monoclinic gallium sesquioxide, complex formed by hafnium substituting for gallium and lithium substituting for gallium (Hf$_{\mathrm{Ga}}$–Li$_{\mathrm{Ga}}$), charge 0, spin 1/2, on the Ga site with 6 O at a mean 2.00 Å and the Ga site with 6 O at a mean 2.00 Å, about C1 symmetry, nucleus: Li with 6 O at 1.98 to 2.15 Å, part of the defect, 2.13 Å from the atom with the most spin by DD-PBE0 on HSE06 geometries -> isotropic ⁷Li hyperfine coupling a -1.56 MHz, axial ⁷Li hyperfine coupling b (A∥ = a + 2b) 2.61 MHz, quadrupole coupling eQVzz/h of ⁷Li 0.14 MHz, net spin on the atom (in its Voronoi cell) -0.001 electrons
gallium mononitride (GaN), complex formed by lithium substituting for gallium and silicon substituting for gallium (Li$_{\mathrm{Ga}}$–Si$_{\mathrm{Ga}}$), charge +1, spin 1, about C1 symmetry, nucleus: Li with 4 N at 1.93 to 2.31 Å, part of the defect, 2.23 Å from the atom with the most spin by r²SCAN on HSE06 geometries -> isotropic ⁷Li hyperfine coupling a -8.03 MHz, axial ⁷Li hyperfine coupling b (A∥ = a + 2b) -1.21 MHz, quadrupole coupling eQVzz/h of ⁷Li 0.38 MHz, net spin on the atom (in its Voronoi cell) 0.048 electrons
aluminium nitride (AlN), complex formed by lithium substituting for aluminum and oxygen substituting for nitrogen (Li$_{\mathrm{Al}}$–O$_{\mathrm{N}}$), charge +1, spin 1, about Cs symmetry, nucleus: Li with 1 O at 1.94 Å and 3 N at 1.98 to 2.17 Å, part of the defect, 2.17 Å from the atom with the most spin by r²SCAN on HSE06 geometries -> isotropic ⁷Li hyperfine coupling a -6.45 MHz, axial ⁷Li hyperfine coupling b (A∥ = a + 2b) -1.55 MHz, quadrupole coupling eQVzz/h of ⁷Li 0.20 MHz, net spin on the atom (in its Voronoi cell) 0.071 electrons